Computed values

formula  symmetry  case  method  remark  result
interstitial H near the interface of pseudomorphic Si0.5Ge0.5 on Si(001)  -  8.1 Å into the Si0.5Ge0.5 from interface 1, bonded to 1 Ge + 1 Si at charge +1, bonded to 1 Si at charge -1  hybrid DFT (HSE06)  one site in one model; one charge is only metastable; this method missed its lab check  transition level above valence band of Si0.5Ge0.5 (0/-1) -0.04 eV; transition level below conduction band of Si0.5Ge0.5 (0/-1) 0.78 eV; transition level above valence band of Si (0/-1) 0.47 eV; transition level below conduction band of Si (0/-1) 0.66 eV
orthorhombic Ta3N5  -  ruthenium in an interstitial position  hybrid DFT (HSE06)  -  distance from the Ru atom to its nearest neighbour, N (charge +5) 2.09 Å; distance from the Ru atom to its nearest neighbour, N (charge +4) 2.13 Å; distance from the Ru atom to its nearest neighbour, N (charge +2) 2.07 Å; distance from the Ru atom to its nearest neighbour, N (charge +1) 2.15 Å; distance from the Ru atom to its nearest neighbour, N (charge 0) 2.14 Å
gas-phase oxidative addition Pt(acac)2 + Si2H6 → Pt(SiH3)2(acac)2  -  acac: acetylacetonate  ωB97M-V//ωB97X-D3(BJ)  -  Eckart tunneling factor at the highest transition state (100 °C) 1.1; Eckart tunneling factor at the highest transition state (200 °C) 1; Eckart tunneling factor at the highest transition state (300 °C) 1; Eckart tunneling factor at the highest transition state (400 °C) 1
uncovered Mo(110) compared with a SiOCH surrogate, methylated amorphous SiO2 carrying 2.8 Si-bound CH3 and 1.4 OH per nm²  -  initial uptake of MoCl5 after the inhibitor butanal (100 Pa; a layer with a one-molecule gap in each cell wherever it stays), precursor at 10 Pa  transition-state theory on r²SCAN+rVV10 (no better than guessing on published processes)  this method missed its lab check on sticking probabilities; first steps on ideal surfaces, not a film's selectivity; one patch of a glass that a learned potential made; the limits are for a further step that takes 1 s or no time; the slab may have a lower form; this approach missed its lab check on selectivity; uptake on Mo(110) is rough  lower limit of log10 of the uptake rate on Mo(110) over that on SiOCH (550 °C) 2.4; upper limit of log10 of the uptake rate on Mo(110) over that on SiOCH (550 °C) 3.9
clean Si(001)-2×1  -  band of the rock of SiH3 bonded to C (mixed with the motion of the slab's own bonds; skeletal bend at C bonded to four Si; the lower in wavenumber of 2 such; one mode per cell) at the reacting site after the step SiH4(g) → SiH3* + H* (at the two atoms of one dimer (bare Si and bare C)), 2.4 nm² cell  r²SCAN+rVV10  not checked against measurements; this method's intensities are noisy on Si and Ge, and weak ones by twofold or more; the structure has an imaginary mode, so may not be a minimum; the product may have lower forms  infrared intensity (per cell, field normal to the surface) 0.1 km/mol
gaseous Ir(CO)(NO)  -  name: carbonyl(nitrosyl)iridium  B2GP-PLYP-D3(BJ)//ωB97X-D3(BJ)  not checked against measurements  anion vertical detachment energy 2.11 eV
amorphous HfO2 with 6.7 OH per nm², then modified (OH replaced by F: 0.8 per nm²)  -  recoil ejection of HfF from the surface, kick along the outward normal to the group HfF as a whole, which has 6 Hf-O bonds to the surface and whose Hf lies 1.67 Å below the highest atom, 1.19 nm² cell at 0 K  r²SCAN molecular dynamics  not checked against measurements; may be off, as the trajectory didn't conserve energy well; the fragment may still share charge with the slab where its flight was stopped; it passes close to another atom; a learned potential made the glass; the threshold for a recoil of one of its atoms alone could be quite different  threshold recoil energy (at which the Hf leaves as HfF(OH)4) 15.2 eV
aqueous-phase reaction between HCl and Ti(OH)3(OTi(OH)3) producing TiCl(OH)3 and Ti(OH)4  -  undissociated molecules at 1 mol/L in pure water, no explicit solvent  DLPNO-CCSD(T)/CBS//B3LYP-D4 plus ωB97M-V/SMD solvation  checked against only a few measurements  Gibbs energy of reaction at 25 °C -15.0 kJ/mol
B2 on Mo(110)  -  -  RPBE//rev-vdW-DF2  the same calculation in rev-vdW-DF2 missed its lab check  formation energy (against BH3(g) and H2(g)) -1.81 eV
gaseous Ge(O)H  -  name: hydridooxogermanium  binary-encounter-Bethe (BEB) theory on Hartree-Fock orbitals with an ωB97M-V threshold  not checked against measurements; its ionization threshold is unsure  electron-impact ionization rate coefficient (Maxwellian electrons, kT = 2 eV) 1.8e-16 m³/s; electron-impact ionization rate coefficient (Maxwellian electrons, kT = 3 eV) 1.4e-15 m³/s; electron-impact ionization rate coefficient (Maxwellian electrons, kT = 5 eV) 7.9e-15 m³/s; electron-impact ionization rate coefficient (Maxwellian electrons, kT = 10 eV) 3.8e-14 m³/s
cassiterite (SnO2)  -  tin-site indium, in its lowest form at each charge  DD-r²SCAN  not checked against measurements  transition level above valence band (+1/0) 0.91 eV; pressure coefficient of the transition level's height above the valence band (+1/0) -7 meV/GPa; pressure coefficient of the transition level's depth below the conduction band (+1/0) 61 meV/GPa
polar orthorhombic (Pca21) Hf0.5Zr0.5O2 with Sr on 3.12% of the cation sites and compensating vacancies on 1.56% of the O sites  -  (111) film at -2% biaxial strain, one quasi-random Zr16Hf15SrO63 cell, single domain, axis 1 the long one and 3 along the polarization as counted from fluorite  DFT (LDA)  not checked against measurements  elastic constant C11 429 GPa; elastic constant C22 387 GPa; elastic constant C33 362 GPa; elastic constant C23 130 GPa; elastic constant C13 146 GPa; elastic constant C12 183 GPa
4H-SiC  -  silicon-site tungsten, 4H polytype, quasi-cubic (k) Si site, charge +2, no free-carrier scattering, 1e20 defects/cm³, averaged over directions  HSE06 (partly with r²SCAN force constants) + T-matrix and Boltzmann transport  the same calculation in r2SCAN missed its lab check on dopants that give free carriers; the defect's scattering is probably a little low; from a small supercell, whose images affect the defect strongly  lattice thermal conductivity at 300 K (free paths limited by boundaries to 20 nm) 24.7 W/(m K); lattice thermal conductivity at 300 K (free paths limited by boundaries to 100 nm) 49.2 W/(m K); lattice thermal conductivity at 300 K (free paths limited by boundaries to 1000 nm) 72.6 W/(m K)
a-SiO2 (4.1 OH/nm²)  -  reaction [C2H3O2]* + MoO2Br2 → Br* + [C2H3O2]MoO2Br at a full inhibitor layer of acetic acid (bound by AcOH + OH* → C2H3O2* + H2O; 3.4 per nm²), less one molecule per cell,, 1.45 nm² cell, gas at 10 Pa  transition-state theory on r²SCAN+rVV10  not checked against measurements; one patch of a glass that a learned potential made; the slab has a lower form; with estimated vibrations  log10 of the prefactor of the reaction from the adsorbed state in s⁻¹ (400 °C) 13.2; log10 of the rate constant of the reaction from the adsorbed state in s⁻¹ (400 °C) -1.4
F-terminated m-ZrO2(-111) (18.0 F nm⁻²)  -  reaction ZrI* + F* + HI(g) → ZrI2* + HF(g) at a top Zr atom (originally bonded to already come out onto the surface, 6.4 Å from its site, and has 6 F), in a rebuilt form of the surface, 1.33 nm² cell  HSE06-D3(BJ)//r²SCAN+rVV10  not checked against measurements; a state may be metastable; the surface has many rebuilt forms, and lower ones may exist; the surface is metastable, as it has a lower form  reaction energy of the ligand's uptake 0.20 eV
dissociation of TiCl4* into TiCl3* and Cl* on the Si-terminated TiSi(210) surface (lattice parameters b < c < a)  -  -  optB88-vdW//rev-vdW-DF2  this method puts whole depositions too far uphill  reaction energy (each species adsorbed separately) -0.16 eV
O-site vacancy in 2:1 In:Ga amorphous oxide (cation atomic ratio)  -  mean over sites, Fermi level at the conduction band minimum, against ½O2  DD-PBE0  a learned potential made the glass; not checked against measurements  formation energy (charge +2) 3.20 eV
free-standing (001) slab of antipolar orthorhombic (Pbca) ZrO2 with 6 cation layers  -  indexed on a 10.1 × 5.3 × 5.1 Å cell, at +3% biaxial strain, bare  r²SCAN+rVV10  not checked against measurements  in-plane stress along the cell's 5.42 Å edge (of the equally strained bulk crystal, positive if tensile) 13.83 GPa; in-plane stress perpendicular to the cell's 5.42 Å edge (of the equally strained bulk crystal, positive if tensile) 12.66 GPa; in-plane shear stress magnitude along the cell's 5.42 Å edge (of the equally strained bulk crystal) 0.02 GPa; surface stress along the cell's 5.42 Å edge (positive if tensile) -3.58 N/m; surface stress perpendicular to the cell's 5.42 Å edge (positive if tensile) -3.78 N/m; magnitude of the shear surface stress along the cell's 5.42 Å edge 0.04 N/m
gaseous MgHEt⁻  -  doublet, anion of: ethylhydridomagnesium  ωB97X-D3(BJ)  the ion is at best metastable  Mg-H distance (center to ligand) 1.788 Å; Mg-C distance (center to ligand) 2.157 Å; C-Mg-H angle 124 degrees
gaseous Ti(NMe2)(OH)2  -  name: (dimethylamido)dihydroxotitanium  binary-encounter-Bethe (BEB) theory on Hartree-Fock orbitals with an ωB97M-V threshold  not checked against measurements; Hartree-Fock's electronic state may differ from DFT's  peak total electron-impact ionization cross section 14.9 Å²; electron energy at the peak of the ionization cross section 82 eV
CH3C(CH)NCH adsorbed on the Si-terminated CoSi2(111) surface  -  -  r²SCAN+rVV10//rev-vdW-DF2  the same calculation in rev-vdW-DF2 missed its lab check  formation energy (against CH4(g), NH3(g) and H2(g)) 4.83 eV
uncovered Ru(0001) surface  -  reaction SiH3(NiPr2) → SiH3* + NiPr2* (dissociative adsorption), 1.01 nm² cell  r²SCAN+rVV10  other bonds change too  Si-N distance at the transition state (a bond that the reaction breaks) 2.69 Å; lower bound on the transition state's imaginary frequency 221 cm-1
PtAl  P2_13, cubic  isolated 0.24 nm thick (100) slab, 2 atomic layers, both faces Al/Pt-terminated and cut 0.92 Å above the next Al/Pt layer  PBEsol on rescaled r²SCAN geometries  -  density of states at the Fermi level 0.447 states/(eV atom)
Ti-doped monoclinic ZrO2 (P21/c) with 6.25% of cation sites substituted  -  clamped to the polar phase's (001) plane at -2% biaxial strain, in its own lowest orientation, one quasi-random Zr30Ti2O64 cell  r²SCAN+rVV10  not checked against measurements  energy relative to the polar Pca21 film -31.2 meV per formula unit